ordered PbS0.6Se0.4(110) surface (I4/mmm), t_film = 9.0 Å by HSE => electron affinity χ 3.33 eV
ordered Ga0.75Al0.25P0.25Sb0.75, (11-20) thin film, ca. 8 Å thick, in the ordered crystal's own setting, outermost Sb sites occupied by Bi by HISS => electron affinity χ 3.52 eV
CsZnAs(010) surface (C2/m), t_film = 4.2 Å by r2SCAN+SOC => electron affinity χ 2.65 eV
BSe, sheet by HSEsol => electron affinity χ 2.55 eV
antifluorite dipotassium polonide(111) surface, t_film = 14.3 Å by HSE => electron affinity χ 1.61 eV
Sn2NiF6(10-10) surface (P-3), t_film = 5.1 Å by r²SCAN => electron affinity χ 4.51 eV
Cu2ZnO3(100) surface (Pmmn), t_film = 7.8 Å by WC => electron affinity χ 4.69 eV
ordered Hg0.2Zn0.8S0.6Te0.4(11-20) surface (R3m), t_film = 6.1 Å by HSE => electron affinity χ 3.59 eV
NbTeSeI2 (C2/m), 2D sheet, thickness of 2 layers by DFT-LDA => electron affinity χ 4.03 eV
LiInSi2O6 pyroxene(001) surface, t_film = 5.1 Å by vdW-DF-C09 => electron affinity χ 4.87 eV
Ca2AsH(001) surface (P4/nmm), t_film = 8.1 Å by HSE03 => electron affinity χ 1.36 eV
Ra2CaWO6 (Fm-3m), (110) surface, 12.0 Å film by GGA-PBEsol (remark: doubtful: the cell isn't fully relaxed) => electron affinity χ 2.44 eV
AgZn2BO4 (I-42m), (100) surface, 9.5 Å film by GGA-PBEsol => electron affinity χ 5.76 eV
NaBi2NbO6(010) surface (P21/c), t_film = 6.0 Å by HSE => electron affinity χ 2.61 eV
Cr2TeO6(001) surface (P42/mnm), t_film = 13.7 Å by HSE03 => electron affinity χ 5.78 eV
Sc2PBi(11-20) surface (R-3m), t_film = 3.8 Å by BEEF-vdW => electron affinity χ 4.17 eV
CuIrS2(100) surface (C2/m), t_film = 11.7 Å by optB86b-vdW => electron affinity χ 3.89 eV
Sc2Te3 (C2/c), (010) surface, 12.2 Å film by r²SCAN => electron affinity χ 4.26 eV
AlB2N3, oxygen on the nitrogen site (ON) in a sheet, 16.7% O-doped by r2SCAN+D3(BJ)-ATM (remark: doubtful) => electron affinity χ 2.66 eV
lanthanum indium oxide (LaInO3) (P21/m), (010) slab, t_film = 4.1 Å by GGA-PBEsol => electron affinity χ 2.79 eV
Cd2OS(110) surface (I-42d), t_film = 5.8 Å by GGA-PBEsol => electron affinity χ 4.46 eV
V2Sn3S10 (C2/m), 2D sheet, 1L nanosheet by rVV10 => electron affinity χ 6.15 eV
AcSCl(110) surface (F-43m), t_film = 17.2 Å by HSE => electron affinity χ 1.40 eV
sodium aluminum tetrafluoride (NaAlF4) (Cmcm), (110) slab, t_film = 10.6 Å by GGA-PBEsol => electron affinity χ 1.92 eV